Sr₃SeS₂ in P-3m1 by HSE06 → calculated E_gap 3.20 eV